Nb2W in I4/mmm, (001) surface, 9.7 Å film
functional: r²SCAN
average nearest-neighbor distance: 2.745 Å
film thickness (nucleus to nucleus): 7.956 Å
shortest interatomic distance: 2.722 Å

W$_2$S$_3$Se in Cm, freestanding sheet, 2-layer slab
functional: rev-vdW-DF2
average nearest-neighbor distance: 2.435 Å
height difference Δz between the highest and lowest atoms: 9.637 Å
average spacing between adjacent layers: 6.326 Å

Au$_2$Cu$_2$SnSb (gold copper tin antimonide) in I4mm, (1 0 0) surface, 4.2 Å slab
functional: r²SCAN
average nearest-neighbor distance: 2.536 Å
film thickness (nucleus to nucleus): 5.418 Å
shortest interatomic distance: 2.486 Å

LaZrNbN$_3$ (lanthanum zirconium niobium nitride) in P2$_1$/m, (0 1 0) surface, 9.9 Å slab
functional: r²SCAN
average nearest-neighbor distance: 2.166 Å
film thickness (nucleus to nucleus): 8.735 Å
shortest interatomic distance: 1.999 Å

Ta2S3, (110) film, about 11 Å thick, with Mo for the outermost Ta
functional: PBEsol
average nearest-neighbor distance: 2.369 Å
height difference Δz between the highest and lowest atoms: 10.46 Å
distance from a substituted site to the nearest host atom in the film: 2.216 Å

U$_2$SbN$_2$ in P$\bar{3}$m1, (11$\bar{2}$0) surface, 3.8 Å slab
functional: PBEsol
average nearest-neighbor distance: 2.290 Å
film thickness (nucleus to nucleus): 2.323 Å
shortest interatomic distance: 2.095 Å

MnZn2N3 in Cmc21, (100) surface, 9.4 Å film
functional: PBEsol
remark: not the ground state
average nearest-neighbor distance: 1.814 Å
film thickness (nucleus to nucleus): 7.625 Å
shortest interatomic distance: 1.709 Å

Be2SeTe in I-42d, (110) surface, 5.7 Å film
functional: HSE06
average nearest-neighbor distance: 2.220 Å
film thickness (nucleus to nucleus): 4.304 Å
shortest interatomic distance: 2.136 Å

Ca$_6$NiSb$_2$ (calcium nickel antimonide) in P$\bar{6}$2m, (10$\bar{1}$0) surface, 21.4 Å slab
functional: r²SCAN
average nearest-neighbor distance: 3.118 Å
film thickness (nucleus to nucleus): 19.91 Å
shortest interatomic distance: 2.944 Å

Nb$_2$WTiO$_8$ (niobium tungsten titanium oxide) in Cmmm, (0 1 0) surface, 10.3 Å slab
functional: r²SCAN
average nearest-neighbor distance: 1.933 Å
film thickness (nucleus to nucleus): 9.459 Å
shortest interatomic distance: 1.803 Å

RuAsSe in P2$_1$/c, (1 0 0) surface, 11.2 Å slab
functional: r²SCAN
average nearest-neighbor distance: 2.406 Å
film thickness (nucleus to nucleus): 9.324 Å
shortest interatomic distance: 2.340 Å

CrP$_2$ (chromium phosphide), (100)-oriented film, t ≈ 7 Å, outermost Cr atoms replaced with W
functional: PBEsol
average nearest-neighbor distance: 2.346 Å
height difference Δz between the highest and lowest atoms: 5.671 Å
distance from a substituted site to the nearest host atom in the film: 2.392 Å

orthorhombic-I ZrO2 in Pbca, (010) surface, 15.1 Å film
functional: HSE06
average nearest-neighbor distance: 2.070 Å
film thickness (nucleus to nucleus): 14.30 Å
shortest interatomic distance: 1.968 Å

PuRh$_3$ intermetallic in Pm$\bar{3}$m, (1 1 1) surface, 6.8 Å slab
functional: r²SCAN
average nearest-neighbor distance: 2.719 Å
film thickness (nucleus to nucleus): 4.968 Å
shortest interatomic distance: 2.690 Å

Pb3SnS4 in P21/m, (010) surface, 4.1 Å film
functional: HSE06
average nearest-neighbor distance: 2.664 Å
film thickness (nucleus to nucleus): 2.120 Å
shortest interatomic distance: 2.581 Å

LaAuCu$_2$ intermetallic in R3m, (11$\bar{2}$0) surface, 4.3 Å slab
functional: r²SCAN
average nearest-neighbor distance: 2.600 Å
film thickness (nucleus to nucleus): 2.310 Å
shortest interatomic distance: 2.416 Å

VMo$_4$Si$_3$ (vanadium molybdenum silicide), (101)-oriented film, ≈11-Å-thick layer with the outermost Mo substituted by W, indices in the ordered crystal's lattice basis
functional: PBEsol
average nearest-neighbor distance: 2.495 Å
height difference Δz between the highest and lowest atoms: 9.372 Å
distance from a substituted site to the nearest host atom in the film: 2.528 Å

Pb$_2$CdO$_2$I$_2$ in C2/m, freestanding sheet, 2-layer slab
functional: r²SCAN+rVV10
average nearest-neighbor distance: 2.460 Å
height difference Δz between the highest and lowest atoms: 11.60 Å
average spacing between adjacent layers: 7.077 Å

HfTiAuCu in P4mm, (110) surface, 11.6 Å film
functional: r²SCAN
average nearest-neighbor distance: 2.681 Å
film thickness (nucleus to nucleus): 9.417 Å
shortest interatomic distance: 2.619 Å

V$_5$Cr$_4$Ni intermetallic in P4/mmm, (1 0 1) surface, 5.7 Å slab
functional: r²SCAN
average nearest-neighbor distance: 2.312 Å
film thickness (nucleus to nucleus): 4.768 Å
shortest interatomic distance: 2.242 Å

Y2Cu2Ga in C2/c, (100) surface, 9.1 Å film
functional: r²SCAN
average nearest-neighbor distance: 2.605 Å
film thickness (nucleus to nucleus): 7.156 Å
shortest interatomic distance: 2.496 Å

Pu2Pt in Pnma, (001) surface, 9.2 Å film
functional: PBEsol
average nearest-neighbor distance: 2.850 Å
film thickness (nucleus to nucleus): 7.558 Å
shortest interatomic distance: 2.791 Å

VFeGa intermetallic in I4mm, (1 1 0) surface, 18.1 Å slab
functional: r²SCAN
average nearest-neighbor distance: 2.390 Å
film thickness (nucleus to nucleus): 16.68 Å
shortest interatomic distance: 2.264 Å

ScTiIrNi intermetallic in F$\bar{4}$3m, (1 1 0) surface, 8.8 Å slab
functional: r²SCAN
average nearest-neighbor distance: 2.561 Å
film thickness (nucleus to nucleus): 7.121 Å
shortest interatomic distance: 2.481 Å